Task: estimate the PET-OMAD-S (machine-learned potential) result for Li2Al2TeSe3 (C2, No. 5).
Answer: bulk modulus K 35 GPa

Q: What does r2SCAN+D3(BJ)-ATM give for tetradymite-type Bi2Te2Se (R-3m, No. 166) (uniaxially strained by -1.5% along [1-100])?
A: The E_strain is 1.394 meV/atom and the uniaxial tensile stress (negative in compression) is -0.878 GPa.